Q: What does HSE06 (partly with r2SCAN force constants) + T-matrix and Boltzmann transport give for O on N's site in wurtzite InN (space group P63mc) (charge +1, no free-carrier scattering, 1e20 defects/cm³, averaged over directions) (remark: the same calculation in r2SCAN missed its lab check on dopants that give free carriers; the defect's scattering is probably a little low)?
A: The relative reduction in κph (300 K) is 20 % and the additional thermal resistivity at room temperature is 1.9 m K/kW.

Q: What does DFT (PBEsol) give for an atomic H adsorbate on the (111)-oriented surface of platinum (Pt) (space group Fm-3m, cubic) (stepped (557) surface, unreconstructed, close-packed {100}-faceted steps, 13.6 Å terraces, H adsorbed every 8.3 Å along the step, coordinated to 2 step-edge Pt)?
A: The Δz above the unrelaxed step-edge atoms is 0.74 Å, the lateral position relative to the bulk-terminated step edge (lower-terrace side positive) is 0.37 Å and the nearest H–Pt separation is 1.75 Å.

Q: What does DFT (PBEsol) give for the band of the symmetric C-H stretch of CH2 bonded to C and Si (mixed with the symmetric C-H stretch of CH2 bonded to two C; one mode per cell) at the reacting site after the step Si-H* + Si(nPr)Cl3 → Si-Si(nPr)Cl2* + HCl on H-saturated Si(100)-2×1 (two H per dimer, one on each Si) (simulation cell of 1.2 nm²) (remark: not checked against measurements; the product may have lower forms)?
A: The infrared intensity per cell for polarization perpendicular to the surface is 2.6 km/mol.

Q: What does PBE0-D3(BJ)/SMD//B3LYP-D4 give for the conversion of H2O and Ge(OH)3(SiH3) to Ge(OH)4 and SiH4 in an aqueous medium (solutes in molecular (undissociated) form, 1 M in pure water, implicit solvation only) (remark: checked against only a few measurements)?
A: The ΔG_rxn at 25 °C is -18.5 kJ/mol.

Task: estimate the DFT (PBEsol) result for interstitial N in a heterostructure of monoclinic HfO2(001) between Ti3AlC(001) electrodes (at an areal concentration of 7.5 × 10¹³ cm⁻² in the electrode's outer atomic plane at interface 1) (remark: one site in one model; the oxide holds a little charge at the Fermi level; only its sign was checked against measurements).
Answer: electron barrier shift (positive for an increase in effective work function) -0.02 eV

Task: estimate the r2SCAN + Landauer transport result for the Si-decorated (10-12)[1-210] symmetric tilt grain boundary in hcp Ru (replacing Ru, 1.46 solute atoms per nm²) (remark: this method missed its lab check on pure metals' clean boundaries; may not be converged).
Answer: solute-induced increase in specific grain boundary resistance 0.006 fΩ m², specific resistance (resistance × area) 0.550 fΩ m², average electron reflection coefficient 48.9 % and area-normalized Landauer conductance 0.8899 ×10¹⁵ S/m²

Task: estimate the RPBE ΔSCF on r2SCAN+rVV10 geometries result for a surface Co atom (bonded to 7 Si, and to Ti of the adsorbate; 0.5 Å below the adsorbate-free surface's top heavy atom) beside intact adsorbed TiF4 on clean Si-Co-Si trilayer-terminated CoSi2(111) (adsorbed at an areal density of 0.91/nm²) (remark: its lab check passed, but had no case like this; its calibration, in a metal, may not carry over).
Answer: Co 2p3/2 binding energy (referenced to the Fermi level, calibrated to one measured line) 778.80 eV

Task: estimate the r2SCAN-D4//ωB97X-D3(BJ) result for the gas-phase dissociative ionization e⁻ + Ru(allyl)I(CO)3 → RuI(CO)3⁺ + allyl + 2 e⁻ (remark: not checked against measurements).
Answer: Eth (thermochemical, 0 K) 10.15 eV

Q: What does transition-state theory on rev-vdW-DF2//r2SCAN+rVV10 give for the reaction [C5H7O2]* + AlMe2(OiPr) → Me* + [C5H7O2]AlMe(OiPr)* (AlMe2(OiPr) = isopropoxodimethylaluminium) at a full inhibitor layer of acetylacetone (enol) (bound by Hacac + OH* → C5H7O2* + H2O; 3.6 per nm²), less one molecule per cell, on amorphous Al2O3 with 7.2 OH per nm² (1.11 nm² cell, gas at 10 Pa) (remark: not checked against measurements; a higher saddle may lie on the way; one patch of a glass that a learned potential made; the product can fall back, so it assumes a further step that takes 1 s; the slab has a lower form; with estimated vibrations)?
A: The log10 of the site-normalised net rate (s⁻¹) at 150 °C, parallel reactions not considered is -10.1, the log10 of the site-normalised net rate (s⁻¹) at 250 °C, parallel reactions not considered is -11.4 and the log10 of the site-normalised net rate (s⁻¹) at 350 °C, parallel reactions not considered is -12.2.

Q: What does a collision-limit estimate on ωB97M(2)//PBE0-D3(BJ) with Lindemann falloff give for the gas-phase reaction Ru(cod)(CO)3 → Ru(cod)(CO)2 + CO (cod: 1,5-cyclooctadiene) (remark: not checked against measurements)?
A: The log10 of the upper-bound first-order rate constant (s⁻¹) at 300 °C under 100 Pa of N2 is 5.0.

Q: What does r2SCAN+rVV10//rev-vdW-DF2 give for Al(C2H5)(CH3O)* → Al(CH3O)* + C2H5* on Al-terminated Al3Ta(110) (remark: this method puts whole depositions too far uphill)?
A: The reaction energy with each species adsorbed separately is 1.02 eV.

Task: estimate the a collision-limit estimate on CCSD(T)//PBE0-D3(BJ) result for the gas-phase reaction [SnH2]2 → 2 SnH2 (remark: not checked against measurements).
Answer: common logarithm of an upper bound on the high-pressure-limit rate constant in s⁻¹ at 200 °C 0.4, common logarithm of an upper bound on the high-pressure-limit rate constant in s⁻¹ at 300 °C 3.3 and common logarithm of an upper bound on the high-pressure-limit rate constant in s⁻¹ at 400 °C 5.3

Task: estimate the optB88-vdW//rev-vdW-DF2 result for the surface reaction Ta(NH2)F(a) → Ta(NH)F(a) + H(a) on the N termination of ε-TaN(10-11) (remark: this method puts whole depositions too far uphill).
Answer: reaction energy with each species adsorbed separately -0.98 eV

Q: What does HSE06 hybrid DFT give for a stack of pseudomorphic In0.5Ga0.5P on GaAs(001) (interface 2) (remark: the alloy is an ordered stand-in; this method missed its lab check)?
A: The valence band offset (VBM of GaAs less that of In0.5Ga0.5P) is 0.36 eV.

Q: What does rev-vdW-DF2 give for the surface step cyclo[CH(SiH2)CHCHCHCH]* → (Cp)* + SiH2* on the Si-terminated C54-TiSi2(111) surface (remark: this method missed its lab check)?
A: The forward barrier Ea,fwd, referenced to the adsorbed reactant is 0.35 eV.

Task: estimate the r2SCAN + transition-state theory with r2SCAN vibrations result for Ti_Al-V_Al pair in Al2Ti (space group Cmmm, orthorhombic) (with lattice parameters ordered a < b) (remark: this method missed its lab check on diffusion in compounds; uses lower magnetic states in which it wasn't relaxed).
Answer: log₁₀ of the defect's own diffusivity parallel to a (cm²/s, not multiplied by defect concentration) at 300 °C -13.7

Q: What does r2SCAN meta-GGA give for an O atom (bonded to 4 Zn; 2.61 Å from the defect) at an O vacancy holding one H (charge -1; as H on metal; the missing O was bonded to 2 In and 1 Ga; nearest metals Zn at 1.7 Å, In at 2.0 Å, In at 2.5 Å, Zn at 3.0 Å and Ga at 3.5 Å) in amorphous phase of InGaZnO4 (270 K/ps quench) (remark: not checked against measurements; a learned potential made the glass; it may ionize in a larger cell; metals trap two of the electrons, and in HSE06 such forms are almost never as stable as charge +1; without the cell's charged background, about 0.2 eV higher per unit of positive charge; with the core hole its sign may differ)?
A: The initial-state O 1s binding energy relative to the average for oxygen in the defect-free film is 0.25 eV and the initial-state O 1s core-level binding energy shift relative to the same atom in the defect-free structure is 0.40 eV.

Task: estimate the optB88-vdW//rev-vdW-DF2 result for SiCl(CH3)2* → SiClCH3* + CH3* on Cu(111) (remark: the same calculation in rev-vdW-DF2 missed its lab check).
Answer: forward barrier Ea,fwd, referenced to the adsorbed reactant 1.25 eV

Task: estimate the TASK result for O vacancy with added N near the amorphous Al2O3/amorphous InGaZn4O7 interface (5.2 Å into the a-Al2O3 from interface 1) (remark: one site in one model; shallow levels aren't counted).
Answer: most stable defect charge state with the Fermi energy at the amorphous InGaZn4O7 valence-band edge 1 e and stable charge state with the Fermi level at the conduction band minimum of a-InGaZn4O7 -1 e

Q: What does harmonic transition-state theory on r2SCAN+rVV10//rev-vdW-DF2 give for SiCl3(ads) → SiCl2(ads) + Cl(ads) on the Mo(110) surface (remark: the same calculation in rev-vdW-DF2 missed its lab check on barriers; the saddle is mainly another motion than the bond's breaking)?
A: The log10 of the rate constant of the forward reaction in s⁻¹ at 200 °C is 12.2, the log10 of the rate constant of the forward reaction in s⁻¹ at 300 °C is 12.2, the log10 of the rate constant of the forward reaction in s⁻¹ at 400 °C is 12.2 and the common logarithm of the rate constant of the back reaction in s⁻¹ per site, at 300 °C and unit coverages is 3.6.

Q: What does HSE06 ΔSCF on r2SCAN+rVV10 geometries give for a C atom (bonded to 2 C and S) of intact adsorbed PhSH on a-HfO2 (6.7 OH/nm²) (adsorbed at an areal density of 0.84/nm²) (remark: not checked against measurements; one small patch, and a learned potential made the glass)?
A: The core-level C 1s binding-energy shift (relative to C bonded to 2 C and S in gaseous PhSH) is -0.62 eV.

Task: estimate the r2SCAN meta-GGA result for Mo-doped β-Ga2O3 (C2/m, 1.67% of Ga sites substituted, 6.3×10²⁰ cm⁻³) (neutral dopant in a periodic supercell, site coordinated by 6 O, undoped r2SCAN lattice parameters, without SOC) (remark: not checked against measurements).
Answer: Mo contribution to the conduction band minimum 1.0 % and energy of the minority-spin conduction band edge relative to the majority-spin edge 0.005 eV

Task: estimate the CCSD(T)//PBE0-D3(BJ) result for the gas-phase reaction ZnH2 + HF → ZnHF + H2 (remark: not checked against measurements; the barrier from the reactants' complex may be much higher).
Answer: one-step enthalpic barrier at 298 K, measured from the isolated reactants 31.8 kJ/mol

Task: estimate the r2SCAN+rVV10 result for a MoS2/WS2/WS2 van der Waals heterostructure (bottom/middle/top) in the AbA/BaB/AcA configuration (bottom-up stacking notation, uppercase anions, strained into a commensurate 1×1 cell) (remark: not checked against measurements).
Answer: a 3.173 Å, biaxial strain Δa/a0 of the MoS2 sheet 0.05 %, biaxial strain Δa/a0 of the WS2 sheet -0.02 %, binding energy per pair of adjacent layers 22.11 meV/Å^2, electrostatic potential offset between vacuum plateaus (top minus bottom) -22.7 mV and perpendicular 2D polarization P⊥ (positive from bottom to top) -0.201 pC/m